transition-state theory on r2SCAN+rVV10 (no better than guessing on published processes) predicts that the initial uptake of ZrCl4 with no inhibitor on bare TiN(100) surface relative to an amorphous Si3N4 surface with NH2 and NH densities of 4.3 and 4.3 nm⁻² (10 Pa precursor partial pressure) (remark: this method missed its lab check on sticking probabilities; first steps on ideal surfaces, not a film's selectivity; one patch of a glass that a learned potential made; the slab has a lower form; this approach missed its lab check on selectivity; uptake on Si3N4 may be too high; uptake on TiN(100) may be too high) has a log10 of the uptake rate on TiN(100) over that on Si3N4 (150 °C) of 0.0, a log10 of the uptake rate on TiN(100) over that on Si3N4 (250 °C) of 0.0 and a log10 of the uptake rate on TiN(100) over that on Si3N4 (350 °C) of 0.0.